First-principles data

crystal & method & remark & result \\
\hline
Zr3Te(110) on top of Rb2O(110) & r2SCAN+rVV10 & this method failed a lab check: work of separation & work of separation 1.59 J/m² \\
cubic ZnS(110) on top of SrNb2O6(010) & r2SCAN+rVV10 & - & work of separation 0.547 J/m²; shortest distance across 2.03 Å; interface dipole 0.919 eV \\
hexagonal BN(0001) on top of Bi2O2Se(112) & r2SCAN+rVV10 & - & work of separation 0.335 J/m²; shortest distance across 3.12 Å; interface dipole -0.227 eV \\
Pnma GeS(001) on I-42d CuBSe2(101) & r2SCAN+rVV10 & - & work of separation 0.510 J/m²; shortest distance across 2.23 Å; interface dipole -0.0103 eV \\
CaTe(100) on top of Gd2Ti2O7(100) & r2SCAN+rVV10 & - & work of separation 0.700 J/m²; shortest distance across 2.15 Å; interface dipole 0.543 eV \\
Pt(100) on top of TiW(100) [bcc (100)] & r2SCAN+rVV10 & - & work of separation 6.46 J/m²; shortest distance across 2.54 Å; contact potential 1.98 eV \\
Pt3Sn(111) on LiYF4(101) (scheelite structure) & r2SCAN+rVV10 & this method failed a lab check: a work of adhesion's change between two substrates & work of separation 0.460 J/m²; work of adhesion (at most twice the metal's surface energy) 0.463 J/m²; contact angle 137 degrees \\
Fm-3m NiSi2(111) on F-43m ZnS(111)B, fit 3 & r2SCAN+rVV10 & this method failed a lab check: work of separation & work of separation 1.04 J/m² \\
Fm-3m SrO(100) on Pm-3m SrZrO3(100) & r2SCAN+rVV10 & - & work of separation 1.21 J/m²; shortest distance across 2.27 Å; interface dipole -1.87 eV \\
TiO2(100) [P42/mnm] on top of CaO2(001) & r2SCAN+rVV10 & - & work of separation 0.509 J/m²; shortest distance across 1.94 Å; interface dipole 1.20 eV \\
Fm-3m MgO(100) on F-43m ZnSe(100), fit 2 & r2SCAN+rVV10 & - & work of separation 0.698 J/m²; shortest distance across 2.04 Å; interface dipole -1.65 eV \\
Fm-3m SrS(100) on Pnnm FeAs2(101) & r2SCAN+rVV10 & - & work of separation 0.704 J/m²; shortest distance across 2.83 Å; interface dipole -1.59 eV \\